Calculated properties

According to r²SCAN+U+rVV10, RbTl₂CuCl₅ (I422) has a magnetic moment of 0.00 Bohr magnetons per atom.